PET-MAD-S 1.6 (machine-learned potential) run on Nb-Rh compound Nb3Rh (P4/mmm), V_Nb^{0} (next to 8 Nb), 32-atom host supercell, Nb-rich regime finished: E_f = 2.16 eV
DFT-PBEsol run on lanthanum gold oxide (LaAuO3) (P21/m), Cu_i^{0}, 30-atom supercell, referenced to the pure elements finished: E_f = 2.02 eV
MACE-MPA-0 (machine-learned potential) run on cesium zinc arsenide (CsZnAs) (P-6m2), V_Zn^{0}, 36-atom supercell, referenced to the pure elements finished: E_f = 1.50 eV
MACE-MPA-0 (machine-learned potential) run on Y-Zr-Ni compound YZr2Ni9 (P4/mmm), V_Ni^{0} (site 4 of 4), 48-atom supercell, referenced to the pure elements finished: E_f = 1.16 eV